First-principles data

OH-terminated amorphous SiO2 (4.1 OH nm⁻²), reaction O-H* + Hf(NMe2)4 → O-Hf(NMe2)3* + HNMe2 (Hf(NMe2)4 = tetrakis(dimethylamido)hafnium) at a full inhibitor layer of 2,2,6,6-tetramethyl-3,5-heptanedione (enol) (bound by Hthd + OH* → C11H19O2* + H2O; 1.4 per nm²), less one molecule per cell,, A = 1.45 nm², P = 10 Pa by transition-state theory on r²SCAN+rVV10 (remark: not checked against measurements; one patch of a glass that a learned potential made; other bonds change too; the slab has a lower form; with estimated vibrations) → Arrhenius activation energy of desorption of the gaseous product (250 °C) 1.83 eV, log10 of the prefactor of desorption of the gaseous product in s⁻¹ (250 °C) 16.8, log10 of the rate constant of desorption of the gaseous product in s⁻¹ (250 °C) -0.8